{"compound": "free-standing 4-cation-layer (0001) slab of hexagonal P-3m1 La2O3", "system": "indexed on a 3.9 × 3.9 × 6.1 Å cell, 2×2 supercell, 2 extra O per face bound as peroxide, per 53 Å² cell", "method": "r²SCAN+rVV10", "remark": "not checked against measurements", "effective coordination number in cation layer 1 (counted from the surface, mean of both faces)": 5.1, "effective coordination number in cation layer 2 (counted from the surface, mean of both faces)": 6.3}
{"compound": "freestanding anatase-phase (I41/amd) TiO2 nanosheet with (100) faces and 8 cation layers", "system": "2×1 cell, 2 × (O → 2 Cl) on each face, 72 Å² cell", "method": "r²SCAN+rVV10", "remark": "not checked against measurements", "effective coordination number in cation layer 1 (counted from the surface, mean of both faces)": 5.0, "effective coordination number in cation layer 2 (counted from the surface, mean of both faces)": 5.5, "effective coordination number in cation layer 3 (counted from the surface, mean of both faces)": 5.8, "effective coordination number in cation layer 4 (counted from the surface, mean of both faces)": 5.9}